Calculations on the elementary step CH<sub>3</sub>CH<sub>2</sub>OH* → CH<sub>2</sub>CH<sub>2</sub>OH* + H* on C<sub>2</sub>H<sub>5</sub>-covered Ru(0001) with 4.9 preadsorbed C<sub>2</sub>H<sub>5</sub> per nm² (surface cell area 1.02 nm²) with rev-vdW-DF2 (remark: the layer has a lower arrangement that the search missed; the search may have missed a lower arrangement of the layer) yield a C-H distance in the transition state (breaking bond) of 1.50 Å, a magnitude of the transition state's imaginary frequency (rigid slab) of 997 cm-1, a net Bader charge on the adsorbate in the transition state of -0.15 e and a zero-point correction to the forward barrier of -0.14 eV.
With rev-vdW-DF2, we obtain for the step CH<sub>3</sub>CH(CH<sub>3</sub>)OH* → CH<sub>3</sub>C(CH<sub>3</sub>)OH* + H* on hfac-precovered Ir(111) (1.9 hfac/nm²) (1.61 nm² cell, hfac: hexafluoroacetylacetonate) (remark: the barrier may be too low, as DFT didn't follow the whole path) a C-H distance in the transition state (breaking bond) of 1.80 Å, a magnitude of the transition state's imaginary frequency (rigid slab) of 158 cm-1, a net Bader charge on the adsorbate in the transition state of 0.54 e and a zero-point correction to the forward barrier of -0.18 eV.